Task: estimate the DFT-PBEsol result for LaPdHgGa2 [I-4m2].
Answer: volume 20.4 Å³/atom

Task: estimate the hybrid DFT (HSE06) result for orthorhombic K₂PdPt₂Te₄ [Fmmm, #69].
Answer: mean distance from Pd to its 4 nearest neighbours 2.617 Å

Task: estimate the PET-OMAD-S (machine-learned potential) result for Cd2Zn2SeS3 [C2].
Answer: formation energy -0.70 eV/atom

Q: What does DFT (r2SCAN) give for orthorhombic TiNbGaAl [Pmmm, #47] (-1% (100) biaxial strain)?
A: The longest distance from Al to its first shell of neighbours is 2.832 Å and the strain normal to the (100) plane is 1.337 %.